DFT results

We ran r²SCAN+rVV10 on chromium thiophosphate (C2/m, monoclinic) and found that its Cr a-axis RMS displacement at 298 K is 0.078 Å, its b-axis RMS displacement of Cr at 298 K is 0.085 Å, its rms thermal displacement of Cr atoms parallel to c at 298 K is 0.108 Å, its P a-axis RMS displacement at 298 K is 0.077 Å, its b-axis RMS displacement of P at 298 K is 0.092 Å and its rms thermal displacement of P atoms parallel to c at 298 K is 0.105 Å.

When electrons in Cu2Ga2Te3S (C2) is calculated with HSE06 with spin–orbit coupling, the S (900 K, doping 1e+18 cm⁻³) is -539 μV K⁻¹, the S (900 K, doping 1e+19 cm⁻³) is -349 μV K⁻¹, the S (900 K, doping 1e+20 cm⁻³) is -190 μV K⁻¹ and the S (900 K, doping 1e+21 cm⁻³) is -93 μV K⁻¹.

When Zn2VN3 (Cmc2_1, orthorhombic) (at 300 K) is calculated with r²SCAN, the size of cubic forces relative to harmonic forces in per cent for classical thermal motion is 16, the 4ph percentage of the scattering rate of heat-carrying modes is 6 and the percentage of κ_lat carried by phonon coherences is 1.

We ran r²SCAN on Co2MnGe (Fm-3m, cubic) and found that its phonon frequency ω of the mode with the highest Raman intensity is 250 cm⁻¹.

When LaNb3O9 (C2, monoclinic) is calculated with r²SCAN, the highest polar LO phonon frequency is 967 cm⁻¹.

We ran HSE06 with spin–orbit coupling on holes in K2Cd(SeO3)2 (R-3m) (remark: The holes are so heavy that they may hop rather than move in bands, which the calculation assumes) and found that its maximum power factor per unit relaxation time (PF/τ) at 300 K is 11 ×10¹⁰ W/(m K² s), its maximum power factor per unit relaxation time (PF/τ) at 600 K is 11 ×10¹⁰ W/(m K² s) and its maximum power factor per unit relaxation time (PF/τ) at 900 K is 11 ×10¹⁰ W/(m K² s).

When rhombohedral perovskite BiAlO3 is calculated with r²SCAN, the phonon-induced slope of E_g(T) at 300 K without thermal expansion is -0.67 meV/K, the constant-volume zero-point band-gap renormalisation is -388 meV and the constant-volume vibrational band-gap renormalisation at 300 K is -507 meV.

When Cd2Zn2TeSe3 (C2) is calculated with r²SCAN+rVV10, the specific heat capacity at constant volume c_V (T = 298 K) is 0.266 J/(g K).

When Y2CuP2O (C2/m, monoclinic) is calculated with r²SCAN (remark: without LO-TO splitting), the ω_max(Γ) is 478 cm⁻¹.

When Ba3IrO6 (C2/m, monoclinic) is calculated with PBEsol+U, the electronic dielectric constant is 6.71, the ionic permittivity is 15.7, the refraction index is 2.59, the birefringence is 0.200, the optical reflectivity at photon energies below E_g is 0.196 and the electronic polarizability α_e is 25.7 Å³ per formula unit.

When n-type conduction in ordered SnSe0.5S0.5 (Pmn2_1, orthorhombic) is calculated with r²SCAN with spin–orbit coupling (remark: The undoped crystal's own electrons and holes change the coefficient by 10 μV/K or more up to 10¹⁸ per cm³ at 900 K, and the second set's often at heavier doping and lower temperature too. Those values hang on the gap, and on giving electrons and holes the same relaxation time. r2SCAN usually makes a gap too narrow. HSE06 gives these bands a gap of 1.01 eV), the maximum power factor per unit relaxation time (PF/τ) at 300 K is 16 ×10¹⁰ W/(m K² s), the maximum power factor per unit relaxation time (PF/τ) at 600 K is 46 ×10¹⁰ W/(m K² s) and the maximum power factor per unit relaxation time (PF/τ) at 900 K is 82 ×10¹⁰ W/(m K² s).

When MgInGaSe4 (I-4) (at 300 K) is calculated with r²SCAN+rVV10, the cutoff frequency for 50% of the phonon heat transport in 100 nm grains is 43 cm⁻¹ and the cutoff frequency for 90% of the phonon heat transport in 100 nm grains is 88 cm⁻¹.

When potassium cyanamide (C2/m, monoclinic) is calculated with r²SCAN, the rms atomic displacement of potassium per Cartesian direction at 0 K is 0.063 Å, the rms atomic displacement of carbon per Cartesian direction at 0 K is 0.063 Å and the rms atomic displacement of nitrogen per Cartesian direction at 0 K is 0.075 Å.

When Ba2ZnF6 (I4/mmm, tetragonal) is calculated with HSE, the electronic dielectric constant is 2.43, the refraction index is 1.56, the birefringence is 0.009, the optical reflectivity at photon energies below E_g is 0.048 and the electronic polarizability α_e is 10.4 Å³ per formula unit.

We ran r²SCAN on Cu2In2Se3S (C2, monoclinic) and found that its average Cu vibrational frequency ω_av is 112 cm⁻¹, its average In vibrational frequency ω_av is 122 cm⁻¹, its average Se vibrational frequency ω_av is 154 cm⁻¹ and its average S vibrational frequency ω_av is 260 cm⁻¹.

When n-type conduction in Sr2PtHfO6 (C2/m, monoclinic) is calculated with r²SCAN with spin–orbit coupling, the S (900 K, doping 1e+18 cm⁻³) is -736 μV K⁻¹, the S (900 K, doping 1e+19 cm⁻³) is -538 μV K⁻¹, the S (900 K, doping 1e+20 cm⁻³) is -340 μV K⁻¹ and the S (900 K, doping 1e+21 cm⁻³) is -155 μV K⁻¹.

When GaAl3P4 (P-43m) is calculated with r²SCAN, the average Ga vibrational frequency ω_av is 175 cm⁻¹, the average Al vibrational frequency ω_av is 313 cm⁻¹ and the average P vibrational frequency ω_av is 309 cm⁻¹.

We ran r²SCAN on SrAlIrO6 (P312, trigonal) (remark: has imaginary modes; may be too low, without LO-TO splitting) and found that its phonon cut-off frequency ν_max is 754 cm⁻¹.

When molybdenite (molybdenum disulfide) (P6_3/mmc, hexagonal) (at 600 K) is calculated with r²SCAN+rVV10, the v_median of heat carriers along the axis of largest κ is 3.3 km/s and the median τ_ph (heat carriers, highest-κ direction) is 15 ps.

When n-type conduction in calcium monophosphide (P-62m, hexagonal) is calculated with HSE06 with spin–orbit coupling, the S (300 K, doping 1e+18 cm⁻³) is -460 μV K⁻¹, the S (300 K, doping 1e+19 cm⁻³) is -268 μV K⁻¹, the S (300 K, doping 1e+20 cm⁻³) is -121 μV K⁻¹ and the S (300 K, doping 1e+21 cm⁻³) is -53 μV K⁻¹.

When YBiO4 (P2/c) (at 300 K) is calculated with r²SCAN, the phonon thermal conductivity along the a axis is 4.2 W/(m K), the κ_L,b is 2.7 W/(m K) and the κ_lat (c axis) is 3.7 W/(m K).

We ran r²SCAN on Hf3SiO8 (P-43m, cubic) (at 300 K) and found that its size of cubic forces relative to harmonic forces in per cent for classical thermal motion is 11, its 4ph percentage of the scattering rate of heat-carrying modes is 10 and its percentage of κ_lat carried by phonon coherences is 6.

When iron(II) sulfite (R-3, rhombohedral) (at 600 K) is calculated with r²SCAN+U, the phonon thermal conductivity along the a axis is 1.4 W/(m K), the κ_L,b is 1.4 W/(m K) and the κ_lat (c axis) is 1.6 W/(m K).

When Ba2MgBiAs (Cmc21) (at 600 K) is calculated with r²SCAN+rVV10, the lattice contribution to the thermal conductivity along a within one grain of size 100 nm is 1.1 W/(m K), the single-grain lattice thermal conductivity κ_l (b axis, 100 nm grain) is 0.47 W/(m K) and the intragrain lattice thermal conductivity along c for a grain size of 100 nm is 0.75 W/(m K).

We ran HSE on Y2MgVO6 (P2_1/c, monoclinic) and found that its electronic dielectric constant is 4.35, its refraction index is 2.09, its birefringence is 0.031, its optical reflectivity at photon energies below E_g is 0.124 and its electronic polarizability α_e is 14.0 Å³ per formula unit.

Measurements on CdSe (P63mc) find a zone-centre LO phonon of 211 cm⁻¹. When wurtzite cadmium selenide is calculated with r²SCAN+rVV10 and r²SCAN, the frequency of the most intense IR-active phonon is 169 cm⁻¹, the maximum IR mode intensity is 199 km/mol, the sum of IR intensities is 308 km/mol and the highest polar LO phonon frequency is 207 cm⁻¹.

When ThRuSi3 (I4mm, tetragonal) is calculated with r²SCAN, the plasma frequency is 3.7 eV, the r.m.s. band velocity at the Fermi level is 0.54 ×10⁶ m/s, the N(E_F) for both spins is 0.32 per eV per atom, the EPC constant λ is 0.37, the electron-phonon coupling parameter for transport is 0.35 and the phonon energy ħω where cumulative λ_tr(ω) reaches λ_tr/2 is 19 meV.

We ran r²SCAN on BaBe2N2 (I4/mcm) (at 300 K) and found that its frequency below which phonons contribute 50% of κ_L is 269 cm⁻¹ and its frequency below which phonons contribute 90% of κ_L is 540 cm⁻¹.

We ran HSE06 with spin–orbit coupling on Ti2Ru3As2 (R3m) and found that its undoped electrical conductivity over relaxation time along the a axis at 600 K is 0.0012 ×10¹⁸ per Ω m s, its undoped electrical conductivity over relaxation time along the a axis at 900 K is 0.043 ×10¹⁸ per Ω m s, its σ_c/τ (undoped, 600 K) is 0.0011 ×10¹⁸ per Ω m s and its σ_c/τ (undoped, 900 K) is 0.040 ×10¹⁸ per Ω m s.

When holes in antimony trisulfide (R-3m, rhombohedral) is calculated with HSE06 with spin–orbit coupling, the (S²σ/τ)_max at T = 300 K subject to abs(S) ≥ 100 μV/K is 23 ×10¹⁰ W/(m K² s).

We ran r²SCAN with spin–orbit coupling on electrons in Bi7Ta3O18 (P1) and found that its maximum power factor per unit relaxation time (PF/τ) at 300 K is 3.9 ×10¹⁰ W/(m K² s), its maximum power factor per unit relaxation time (PF/τ) at 600 K is 5.7 ×10¹⁰ W/(m K² s) and its maximum power factor per unit relaxation time (PF/τ) at 900 K is 5.8 ×10¹⁰ W/(m K² s).

When Ba2GeO2S2 (P2_1/m, monoclinic) is calculated with r²SCAN, the Froehlich coupling parameter of the electron polaron is 2.69, the electron polaron binding energy is 95 meV, the polaron-renormalized electron effective mass is 1.1 mₑ, the Fröhlich coupling constant α for holes is 4.69, the polaron binding energy E_p (holes) is 173 meV and the effective longitudinal optical phonon frequency is 34 meV.